DFT results

When Ag3AuHg4S4 [P-1] is calculated with MACE-MPA-0 (machine-learned potential), the volume is 26 Å³ per atom.
When a neutral Sr vacancy (10-fold site) in Sr4Au2N [I4/mmm] (35-atom cell, from the pure elements) is calculated with PET-OMat-S (machine-learned potential), the formation energy is 1.4 eV.
We ran MS-PBEl on a Cu-for-Mg substitution in MgFe2 [Fd-3m] (1 in 8) and found that its density of states within about 0.4 eV of the Fermi level is 0.868 states/eV per atom, its spin polarisation near the Fermi level is -22.39 %, its net spin moment of the cell is 33.1 μB and its largest spin moment on one atom is 2.130 μB.
We ran HSE on AlB2AsPSb [Cm] and found that its calculated band gap is 1.0 eV.
When YNiGe3 [Cmmm] is calculated with r²SCAN, the volume is 18 Å³ per atom.
We ran BEEF-vdW on a neutral vacant Nb site (site 2 of 4) in TaNb7N5 [Amm2] (26-atom cell) and found that its density of states within about 0.4 eV of the Fermi level is 0.510 states/eV per atom.
We ran SOGGA on Fe4CoAl2 [R-3m] and found that its density of states within about 0.4 eV of the Fermi level is 0.963 states/eV per atom, its spin polarisation near the Fermi level is 13.60 % and its largest spin moment on one atom is 2.052 μB.
We ran PBEsol+SOC on a neutral vacant Al site (next to 8 Al and 6 Cr) in Cr3Al4 [I4/mmm] (35-atom cell) (remark: doubtful: the cells may be in different spin or electronic states, so their differences needn't come from the stated change) and found that its density of states within about 0.4 eV of the Fermi level is 0.657 states/eV per atom, its net spin moment of the cell is 11.52 μB and its largest spin moment on one atom is 2.011 μB.
When Co2V2O7 [C2/m] is calculated with r2SCAN+rVV10 (remark: doubtful: it includes the strain energy of another functional's geometry), the formation energy is -2.1 eV per atom.
We ran HSE on the (10-10) facet of Nb2Ru [P-3m1] (7.8 Å film) (remark: doubtful: it includes the strain energy of another functional's geometry) and found that its surface energy is 2.9 J/m².
When Ti5IrGa2 [I4/mmm] is calculated with MACE-MPA-0 (machine-learned potential) (remark: without LO-TO splitting), the highest zone-center phonon is 236 cm⁻¹.
When a Se-for-S substitution in InSbS [C2/m] (1 in 12) is calculated with MACE-MPA-0+D3(BJ) (machine-learned potential), the substitution energy is 0.2 eV.
We ran HSE on the (100) surface of BaPtPdIn2 [P4/nmm] (7.1 Å film) (remark: doubtful: the cells may differ in a second way, such as a distortion that only some of them made, so their differences needn't come from the stated change) and found that its work function is 3.5 eV.
We ran r²SCAN on a neutral vacant Pd site in Ca2Pd2Cu4P5 [I4/mmm] (26-atom cell) and found that its mean outward shift of the defect site's first shell of neighbours is -0.055 Å and its largest shift of a host atom is 0.065 Å.
When a Sb-for-Cr substitution (8-fold site) in Mo4Cr3 [I4/mmm] (1 in 15) is calculated with GGA-PBEsol, the density of states within about 0.4 eV of the Fermi level is 0.815 states/eV per atom.
When the (001) facet of BaCuGa2 [Cmcm] (10.6 Å film) is calculated with HSE, the density of states within about 0.2 eV of the Fermi level is 0.327 states/eV per atom.